DFT results

At the DFT (PBE) level, Cu3Ti-type Cu₃Sn(100) surface (6.4 Å thick film) (remark: doubtful) shows a mean density of states in a window of roughly ±0.2 eV centred on E_F of 0.360 states/eV per atom.
According to optB88-vdW, MnP-type CrP(100) surface [Pnma, no. 62] (7.9 Å thick film) (remark: doubtful) has a mean density of states in a window of roughly ±0.2 eV centred on E_F of 0.966 states/eV per atom.
At the DFT (PBE) level, a (111) slab of NiTi₂ (~10 Å thick, outermost Ti replaced by Mo) shows a mean density of states in a window of roughly ±0.2 eV centred on E_F of 1.480 states/eV per atom.
According to DFT (PBEsol), a (001) film of FeCo2 (about 8 Å thick ({0001} on the underlying hexagonal axes), with Mn for the outermost Fe) has a mean density of states in a window of roughly ±0.2 eV centred on E_F of 1.118 states/eV per atom, a spin polarisation of the electronic states near the Fermi level of -36.37 % and a maximum local spin moment of 3.053 μ_B.